DFT results

r²SCAN+rVV10 gives Li3PaSe4 (space group I4/mmm, No. 139) a crystallographic density Dx of 5.49 g cm⁻³ and a cohesive energy per atom of 4.30 eV atom⁻¹.